When a neutral Bi vacancy (site 2 of 4) in Bi4Sb2Se3Te6 (space group P3m1) (45-atom cell) is calculated with r²SCAN+D3(BJ) (remark: doubtful: the moment doesn't fit the electron count, so bands are partly filled on this k-mesh), the net spin magnetic moment per cell is 1.443 μB and the maximum local spin moment is 0.385 μB.
When neutral Sᵢ in kaliochalcite (KH₃Cu₂S₂O₁₀) (36-atom cell) is calculated with HLE16, the net spin magnetic moment per cell is 3.934 μB and the maximum local spin moment is 0.527 μB.
We ran PBEsol on Cd_In (site 2 of 2) in KScIn₂Br₆ (space group R3) (1 in 6) (remark: doubtful: the moment doesn't fit the electron count, so bands are partly filled on this k-mesh) and found that its net spin magnetic moment per cell is 0.778 μB and its maximum local spin moment is 0.205 μB.
When Ge substituting for P in Al4PAs3 (space group P-4m2) (1 in 4) is calculated with LDA (remark: doubtful), the net spin magnetic moment per cell is 0.224 μB and the maximum local spin moment is 0.092 μB.
We ran r²SCAN on neutral V_Fe in CaLaFe₂O₆ (space group R32) (40-atom cell) and found that its net spin magnetic moment per cell is 27.69 μB and its maximum local spin moment is 3.640 μB.
When Ge_As in BaTa₂As₂O₁₁ (space group R3̄m) (12.5% Ge) is calculated with SCAN+rVV10, the net spin magnetic moment per cell is 1 μB.
We ran TASK on a neutral Cl vacancy in BrCl (space group Cmcm) (32-atom cell) and found that its net spin magnetic moment per cell is 0.990 μB and its maximum local spin moment is 0.133 μB.
We ran r²SCAN on neutral V_H in CsRbHOCl (space group Cm) (30-atom cell) and found that its net spin magnetic moment per cell is 1 μB and its maximum local spin moment is 0.939 μB.